[RPBE] SrCd (space group Pm-3m) (remark: doubtful: the differences between the cells may be largely numerical noise or rounding): Drude plasma energy (mean over directions) = 4.935 eV, resistivity times mean free path, ρλ (mean over directions) = 15.06 10⁻¹⁶ Ω m²
[DFT (PBEsol)] D022 TaAl₃, -1.2% equibiaxial strain in (110) (remark: doubtful): Drude plasma energy (mean over directions) = 1.910 eV